{"formula": "InGa4P5(11-20) surface", "sg": "#160", "case": "5.9 Å thin film", "xc": "LDA", "electron affinity [eV]": 5.04}
{"formula": "magnesium tungstate(110) surface", "sg": "#141", "case": "4.8 Å thin film", "xc": "LDA", "electron affinity [eV]": 4.26}
{"formula": "Ga2AlAs3(010) surface", "sg": "#44", "case": "18.3 Å thin film", "xc": "PBE", "electron affinity [eV]": 4.11}
{"formula": "Sn3SiS8", "case": "neutral S-site vacancy (site 2 of 3) in a sheet, supercell size: 24 atoms", "xc": "LDA", "remark": "doubtful", "electron affinity [eV]": 5.53}
{"formula": "Lu2YN3(010) surface", "sg": "#71", "case": "9.6 Å thin film", "xc": "PBE", "electron affinity [eV]": 3.03}
{"formula": "VF2", "sg": "P42/mnm", "case": "(001) surface, 6.6 Å film", "xc": "LDA+U", "electron affinity [eV]": 2.58}
{"formula": "In2Ga2AlP5(11-20) surface", "sg": "#160", "case": "6.0 Å thin film", "xc": "LDA", "electron affinity [eV]": 5.03}
{"formula": "GeSiO4", "sg": "Cmmm", "case": "(010) surface, 15.3 Å film", "xc": "PBE+D3(BJ)", "electron affinity [eV]": 5.47}
{"formula": "zincblende aluminum phosphide(110) surface", "case": "9.7 Å thin film", "xc": "PBE", "electron affinity [eV]": 4.67}
{"formula": "ScAlO3 perovskite", "sg": "Pnma", "case": "(001) surface, 7.5 Å film", "xc": "PBE", "electron affinity [eV]": 2.84}
{"formula": "In2GaAsP2", "sg": "Cc", "case": "(010) surface, 18.5 Å film", "xc": "r2SCAN", "electron affinity [eV]": 4.03}
{"formula": "Pb4SnSe5(110) surface", "sg": "#139", "case": "9.1 Å thin film", "xc": "PBEsol", "electron affinity [eV]": 3.82}